rhombohedral Cd₂Zn₃S₂Te₃ [R3m, No. 160], V_S⁰ center (next to 1 Cd and 3 Zn), relative to the pure elements, supercell of 30 atoms; DFT-r2SCAN; formation energy E_f: 2.7 eV